Computed values

According to HISS, Zr$_{2}$Ni$_{2}$Sn (space group Cmmm, No. 65) (+1.5% (010) biaxial strain) has a near-Fermi-level density of states (DOS, window half-width ≈ 0.2 eV) of 0.441 states/eV per atom, an energy relative to the unstrained structure of 6.499 meV per atom and a mean in-plane normal stress in the tension-positive convention of 3.760 GPa. At the optB88-vdW level, BaCuSn3 (space group I4mm) (+1% biaxial strain in the (100) plane) shows a near-Fermi-level density of states (DOS, window half-width ≈ 0.2 eV) of 0.296 states/eV per atom, an energy relative to the unstrained structure of 0.598 meV per atom and a mean in-plane normal stress in the tension-positive convention of 0.466 GPa. According to GGA-PBEsol, Si$_{4}$C$_{3}$Ge (space group P-43m, No. 215) (-3% (001) biaxial strain) (remark: doubtful: the k-mesh, or the interpolation on it, may be too coarse) has a near-Fermi-level density of states (DOS, window half-width ≈ 0.2 eV) of 0.157 states/eV per atom. At the r²SCAN level, ordered Nb$_{0.5}$Ta$_{0.5}$Mo$_{2}$ (space group Cmmm, No. 65) (+3% [100]/[001] shear strain) shows a near-Fermi-level density of states (DOS, window half-width ≈ 0.2 eV) of 0.412 states/eV per atom, an energy relative to the unstrained structure of 7.119 meV per atom and a tangential stress of 4.632 GPa. At the GGA-PBEsol level, CrB-type TaB (+0.8% (001) biaxial strain) shows a near-Fermi-level density of states (DOS, window half-width ≈ 0.2 eV) of 0.218 states/eV per atom, an average band velocity magnitude at E$_{F}$ of 6.480 10⁵ m/s, an energy relative to the unstrained structure of 2.737 meV per atom and a mean in-plane normal stress in the tension-positive convention of 4.793 GPa. According to HSE, HfPt$_{5}$Al$_{4}$ (space group P4/mmm, No. 123) has a near-Fermi-level density of states (DOS, window half-width ≈ 0.2 eV) of 0.318 states/eV per atom. At the GGA-PBEsol level, RuRhP (space group F-43m) shows a near-Fermi-level density of states (DOS, window half-width ≈ 0.2 eV) of 0.968 states/eV per atom, an average band velocity magnitude at E$_{F}$ of 4.715 10⁵ m/s, a VRH shear modulus G of 78.77 GPa, an isotropic Young's modulus in the Voigt–Reuss–Hill (VRH) scheme of 214.8 GPa, a C$_{11}$ of 498.0 GPa and a C$_{12}$ of 145.0 GPa. According to GGA-PBEsol, Mg$_{3}$Ag$_{2}$In (space group P4/mmm, No. 123) has a near-Fermi-level density of states (DOS, window half-width ≈ 0.2 eV) of 0.281 states/eV per atom. At the r²SCAN level, MgAg$_{3}$B (space group P6$_{3}$/mmc, No. 194) (in the unit cell of MgRh$_{3}$B) shows a near-Fermi-level density of states (DOS, window half-width ≈ 0.2 eV) of 0.192 states/eV per atom. At the GGA-PBEsol level, MgZr$_{2}$Al (space group P4/mmm, No. 123) shows a near-Fermi-level density of states (DOS, window half-width ≈ 0.2 eV) of 0.685 states/eV per atom, an average band velocity magnitude at E$_{F}$ of 3.506 10⁵ m/s, a VRH shear modulus G of 43.13 GPa, an isotropic Young's modulus in the Voigt–Reuss–Hill (VRH) scheme of 110.2 GPa, a C$_{11}$ of 129.1 GPa and a C$_{12}$ of 72.88 GPa. At the DFT-LDA level, MgZr$_{3}$Ti$_{2}$ (space group P4/mmm, No. 123) shows a near-Fermi-level density of states (DOS, window half-width ≈ 0.2 eV) of 1.062 states/eV per atom. According to BEEF-vdW, V$_{5}$Pb (space group Cmmm, No. 65) has a near-Fermi-level density of states (DOS, window half-width ≈ 0.2 eV) of 0.978 states/eV per atom. According to HSE, ordered Sn$_{0.375}$Ge$_{0.25}$Si$_{0.375}$ (space group P3m1, No. 156) (at 1.5 GPa) has a near-Fermi-level density of states (DOS, window half-width ≈ 0.2 eV) of 0.104 states/eV per atom. According to DFT-LDA, Sb$_{3}$AlN$_{3}$P (space group P3m1, No. 156) (in the unit cell of In$_{3}$AlN$_{3}$P) has a near-Fermi-level density of states (DOS, window half-width ≈ 0.2 eV) of 0.332 states/eV per atom. At the optPBE-vdW level, Co2Zn2Ge (space group P-3m1) shows a near-Fermi-level density of states (DOS, window half-width ≈ 0.2 eV) of 0.672 states/eV per atom. According to BEEF-vdW, 1T-MoTe$_{2}$ (in the unit cell of VTe$_{2}$) (remark: doubtful: it relaxed to a cell whose proportions differ from the given one's by over 8%) has a near-Fermi-level density of states (DOS, window half-width ≈ 0.2 eV) of 0.561 states/eV per atom and an average band velocity magnitude at E$_{F}$ of 2.468 10⁵ m/s. According to GGA-PBEsol, CaCo$_{2}$SiSb (space group I4mm, No. 107) (+1.2% (001) biaxial strain) has a near-Fermi-level density of states (DOS, window half-width ≈ 0.2 eV) of 0.699 states/eV per atom, an energy relative to the unstrained structure of 2.379 meV per atom and a mean in-plane normal stress in the tension-positive convention of 1.780 GPa. According to SCAN, HfK₂O₆Ru (space group Fm3̄m) (on the lattice of K2NbRuO6) has a near-Fermi-level density of states (DOS, window half-width ≈ 0.2 eV) of 0.487 states/eV per atom. According to WC, Sc$_{3}$Co$_{2}$Ga (space group P4/mmm, No. 123) ([001] axis strained uniaxially by -3.6%) has a near-Fermi-level density of states (DOS, window half-width ≈ 0.2 eV) of 0.497 states/eV per atom, a spin polarisation of the electronic states near the Fermi level of 26.90 % and a maximum local spin moment of 0.665 μ_B. According to r²SCAN, CaLaPdAu (space group Amm2, No. 38) (in the unit cell of CaLaPdCu) has a near-Fermi-level density of states (DOS, window half-width ≈ 0.2 eV) of 0.612 states/eV per atom, an average band velocity magnitude at E$_{F}$ of 4.573 10⁵ m/s, a direction-averaged Drude plasma frequency of 4.091 eV and a ρ × λ (directional average) of 15.39 10⁻¹⁶ Ω m². According to LDA (VWN), PtAu (space group R-3m, No. 166) has a near-Fermi-level density of states (DOS, window half-width ≈ 0.2 eV) of 0.612 states/eV per atom and an average band velocity magnitude at E$_{F}$ of 6.277 10⁵ m/s. According to HISS, Mg$_{4}$IrCu (space group I422, No. 97) has a near-Fermi-level density of states (DOS, window half-width ≈ 0.2 eV) of 0.125 states/eV per atom. According to HSE, YPt$_{2}$Pd (space group P4/mmm, No. 123) has a near-Fermi-level density of states (DOS, window half-width ≈ 0.2 eV) of 0.361 states/eV per atom, an average band velocity magnitude at E$_{F}$ of 6.445 10⁵ m/s, a VRH shear modulus G of 73.17 GPa, an isotropic Young's modulus in the Voigt–Reuss–Hill (VRH) scheme of 191.3 GPa, a C$_{11}$ of 235.7 GPa and a C$_{12}$ of 135.1 GPa. According to BEEF-vdW, Zr$_{6}$AlSn (space group P4/mmm, No. 123) has a near-Fermi-level density of states (DOS, window half-width ≈ 0.2 eV) of 0.925 states/eV per atom.